First-principles data

Crystal & System & Functional & Remark & Energy above the wurtzite phase [meV per formula unit] \\
\hline
Cd-substituted ZnO in the layered hexagonal phase, kept flat, with Cd at 41.7% cation-site occupancy & 0 GPa, Zn28Cd20O48 quasirandom supercell, single configuration & r2SCAN & not checked against measurements & 85.0 \\
(Ca, Si) co-doped layered hexagonal GaN with 25% Ca and 25% Si on the cation sites, layers held flat & 0 GPa, Ga24Ca12Si12N48 quasirandom supercell, single configuration & r2SCAN & not checked against measurements & 359.1 \\